Calculated properties

Y2Al5In (#139)
functional: optB88-vdW
density of states within about 0.4 eV of the Fermi level: 0.363 states/eV per atom

PtPdSi2 (#31)
functional: LAK
density of states within about 0.4 eV of the Fermi level: 0.232 states/eV per atom

CaIn2 (P63/mmc), Ga substituting for In, under -2.4% of biaxial strain in the (0001) plane, 6.25% Ga
functional: AM05
remark: doubtful: the k-mesh, or the interpolation on it, may be too coarse
density of states within about 0.4 eV of the Fermi level: 0.145 states/eV per atom

Sn2Si3C4Ge (#8), B-on-C substitution (BC) (site 4 of 4), 1/12 substitution
functional: DFT (LDA)
density of states within about 0.4 eV of the Fermi level: 0.082 states/eV per atom